First-principles data

trigonal MoWSSe3 (space group P3m1) was studied in GFN1-xTB (tight binding), where its electron effective mass m* equals 1.25 m_e.

cubic Mn2MgS4 (space group Fd-3m) (under uniaxial strain of -1.5% in the [110] direction) was studied in LDA, where its density equals 3.776 g/cm3, its mean nearest-neighbour (NN) spacing equals 2.305 Å, its smallest first-neighbour distance of magnesium equals 2.362 Å, its distance from magnesium to the furthest atom in its first coordination sphere equals 2.366 Å and its mean transverse normal strain equals 0.560 %.